## zinc blende boron arsenide, As-site C, charge -1, Td symmetry
r2SCAN results
mean distance from C to 4 B neighbours (for the defect's C, 64-site cell, one k-point): 1.730 Å
net spin moment: 0 μB